Computed values

* ordered Mg0.5Cd0.5Se [P3m1]: vdW-DF-C09 (remark: without LO-TO splitting) highest-frequency Γ mode without LO–TO splitting 285 cm^-1
* B1 zirconium mononitride: PBEsol (remark: without LO-TO splitting) highest-frequency Γ mode without LO–TO splitting 501 cm^-1
* CrMoO6 [P4/mmm]: CHGNet 0.3.0 (machine-learned potential) (remark: without LO-TO splitting) highest-frequency Γ mode without LO–TO splitting 707 cm^-1
* WRuSi [P-62m]: PET-OMat-S (machine-learned potential) (remark: without LO-TO splitting) highest-frequency Γ mode without LO–TO splitting 429 cm^-1